Q: What does HSEsol give for a (001) film of MnSi2 (about 15 Å thick, with Au for the outermost Si)?
A: The net magnetization is 0.67 μ_B/atom.

Task: estimate the optB86b-vdW result for orthorhombic MnRe5Cd2Ge4 (space group Cmmm) (remark: not the ground state).
Answer: net magnetization 0.26 μ_B/atom